r²SCAN predicts that GeSi2 (C2/m) (-3% uniaxial strain along [100]) has a computed lowest direct bandgap of 0.478 eV.
PET-OMat-S (machine-learned potential) predicts that rhombohedral Li4AuInSn2 (R-3m) has an enthalpy of formation of -0.39 eV/atom.
GGA-PBE gives orthorhombic Ta2NbSi6 (C222) a cell volume per atom of 14.7 Å³ per atom.
GGA-PBEsol predicts that MoRe2O9 (P4/mmm) (+2% biaxial strain in the (100) plane, other dimensions held) has a mean distance to the closest neighbouring atom of 1.898 Å, a minimum first-shell coordination distance d_min of Mo of 1.886 Å and a longest Mo–X distance (X = first-shell neighbor) of 1.967 Å.